Calculated properties

(11-20)-oriented ordered Sn$_{1.5}$Ge$_{0.5}$C surface (P3m1, No. 156), t$_{film}$ = 7.5 Å by PET-OMAD-S (machine-learned potential) => surface energy σ 0.9 J m⁻²
bcc Fe (Im-3m), (110) surface, 10.0 Å film by PBE => surface energy σ 2.5 J m⁻² [measured: Fe (bcc, Im-3m): mean surface energy 2.1 J/m²]
(11-20)-oriented BeZnSe$_{2}$ surface (P3m1, No. 156), t$_{film}$ = 7.7 Å by GLLB-SC => theoretical energy gap 4.3 eV
TaNbW$_{2}$Se$_{8}$ (Pmm2, No. 25) by r²SCAN+D3(BJ) => density of electronic states g(E) within roughly 0.4 eV on either side of the Fermi level 0.332 states/eV per atom
rock-salt potassium chloride, Se atom occupying a Cl lattice site, on 1 of 16 sublattice sites by r2SCAN => net spin magnetic moment per cell 1 Bohr magnetons, maximum site-projected spin moment 0.720 Bohr magnetons
Sr2Cl2BrI (R3m), (11-20) surface, 9.6 Å film by PET-MAD-S 1.6 (machine-learned potential) => surface energy σ 0.2 J m⁻²
(001)-oriented ε-FeSi-type nickel monosilicide surface, t$_{film}$ = 4.5 Å by PBE => vacuum work function 4.7 eV [measured: NiSi (Pnma): work function 4.7 eV]
CaCrF$_{4}$ (I4/mcm, No. 140), H atom occupying a F lattice site, on 1 of 16 sublattice sites by r2SCAN => substitutional energy 4.9 eV
PtLiAgH$_{2}$ (C2/c, No. 15) by LDA => ΔE$_{f}$ -0.3 eV per atom
ScAl$_{2}$InO$_{6}$ (R3, No. 146) by PBEsol => conduction-band effective mass 0.41 mₑ
(100)-oriented titanium dioxide-B surface, t$_{film}$ = 11.5 Å by HSE06 => theoretical minimum vertical band gap 4.680 eV [measured: bulk TiO2 (anatase, I41/amd): smallest direct gap 3.5 eV]
(10-10)-oriented delafossite InCuO$_{2}$ surface (R-3m, No. 166), t$_{film}$ = 4.8 Å by MACE-MPA-0 (machine-learned potential) => surface energy σ 1.2 J m⁻²
rutile magnesium fluoride, O atom occupying a F lattice site, (001)-oriented, in-plane biaxial strain of +1.5%, 1 of 16 sites doped by PBE (remark: doubtful) => theoretical E$_{gap}$ (HOMO-LUMO) 1.456 eV
HfZrN (Pmn2$_{1}$, No. 31) by PBE => wavenumber of the lowest-lying optical phonon at the Brillouin zone centre (negative if imaginary) 32.19 1/cm
HfZr2N3 (I4/mmm), (001) surface, 20.6 Å film by rev-vdW-DF2 => vacuum work function 2.4 eV
(11-20)-oriented Na$_{3}$Cl$_{2}$Br surface (P-6m2, No. 187), t$_{film}$ = 6.0 Å by PBEsol+D3 => theoretical energy gap 4.3 eV
SnPS3 (R-3), sheet, 1 layer by SCAN => ionization potential 6.0 eV
ScAlN2, (11-20) film, about 9 Å thick ({110} on the underlying cubic axes), with Ga for the outermost Al by PW91 => theoretical minimum vertical band gap 1.150 eV
(110)-oriented RuCuAl$_{2}$ surface (Cmme, No. 67), t$_{film}$ = 8.7 Å by PET-OMAD-S (machine-learned potential) => surface energy σ 1.8 J m⁻²
Pt2In3Sn (R3m), Ag substituting for In (site 1 of 3), 16.7% Ag by LDA => density of electronic states g(E) within roughly 0.4 eV on either side of the Fermi level 0.380 states/eV per atom
CaGeSi (R3m), (11-20) surface, 11.8 Å film by optB86b-vdW => density of electronic states g(E) within roughly 0.2 eV on either side of the Fermi level 0.218 states/eV per atom
(010)-oriented α-PbO2-type germanium dioxide surface, t$_{film}$ = 5.4 Å by PBE => electron affinity χ 6.2 eV
WTi$_{3}$O$_{8}$ (Cmmm, No. 65), neutral missing O atom (site 3 of 3), supercell size: 24 atoms by LDA (remark: doubtful) => density of electronic states g(E) within roughly 0.4 eV on either side of the Fermi level 0.424 states/eV per atom
HfPdSi (Pnma, No. 62), neutral Pd on the Hf site, supercell size: 24 atoms by PBEsol => theoretical E$_{gap}$ (HOMO-LUMO) 0.000 eV